TaCo2B2 (space group P21/m, No. 11) by r²SCAN -> bare conduction-electron plasma energy E_p 3.21 eV, minimum unscreened ħω_p over polarizations 2.71 eV, energy of the lowest plasmon mode 22.16 eV, percentage of solar radiation absorbed by an opaque slab 43 %, visible light transmittance of a 10 nm film 20 %, width of the hyperbolic frequency range 0.00 eV
Y6PN2S2 (space group C2/m, No. 12) by r²SCAN -> bare conduction-electron plasma energy E_p 3.17 eV, minimum unscreened ħω_p over polarizations 2.72 eV, energy of the lowest plasmon mode 14.03 eV, plasmonic figure of merit −ε′/ε″ at 633 nm 0.10, percentage of solar radiation absorbed by an opaque slab 57 %, visible light transmittance of a 10 nm film 59 %
Pd6AuBi (space group P4/mmm, No. 123) by r²SCAN -> bare conduction-electron plasma energy E_p 4.18 eV, minimum unscreened ħω_p over polarizations 3.90 eV, plasmonic figure of merit −ε′/ε″ at 633 nm 0.38, percentage of solar radiation absorbed by an opaque slab 35 %, visible light transmittance of a 10 nm film 21 %, width of the hyperbolic frequency range 0.00 eV
Sr3Zn2Si4 (space group C2/m) by r²SCAN -> bare conduction-electron plasma energy E_p 2.38 eV, minimum unscreened ħω_p over polarizations 1.14 eV, energy of the lowest plasmon mode 12.60 eV, percentage of solar radiation absorbed by an opaque slab 59 %, visible light transmittance of a 10 nm film 31 %, width of the hyperbolic frequency range 0.11 eV
Ba4Ge2Bi5 (space group P2/m, No. 10) by r2SCAN+rVV10 -> bare conduction-electron plasma energy E_p 3.29 eV, minimum unscreened ħω_p over polarizations 2.31 eV, energy of the lowest plasmon mode 10.53 eV, percentage of solar radiation absorbed by an opaque slab 50 %, visible light transmittance of a 10 nm film 32 %, width of the hyperbolic frequency range 0.00 eV
Ba3LaS4 (space group Cmmm, No. 65) by r2SCAN+rVV10 -> bare conduction-electron plasma energy E_p 3.07 eV, minimum unscreened ħω_p over polarizations 2.91 eV, energy of the lowest plasmon mode 1.34 eV, onset of interband transitions 0.58 eV, width of the transparency window above the plasmon 2.03 eV, percentage of solar radiation absorbed by an opaque slab 72 %
Ti2MoNi (space group Fm-3m, No. 225) by r²SCAN -> bare conduction-electron plasma energy E_p 3.57 eV, energy of the lowest plasmon mode 10.60 eV, plasmonic figure of merit −ε′/ε″ at 633 nm 0.01, percentage of solar radiation absorbed by an opaque slab 36 %, visible light transmittance of a 10 nm film 17 %, mean imaginary dielectric constant ε₂ due to interband transitions at wavelengths of 800 to 2500 nm 62
ZrPtCuZn (space group F-43m, No. 216) by r²SCAN -> bare conduction-electron plasma energy E_p 4.64 eV, energy of the lowest plasmon mode 13.93 eV, plasmonic figure of merit −ε′/ε″ at 633 nm 0.03, percentage of solar radiation absorbed by an opaque slab 45 %, visible light transmittance of a 10 nm film 39 %, mean imaginary dielectric constant ε₂ due to interband transitions at wavelengths of 800 to 2500 nm 30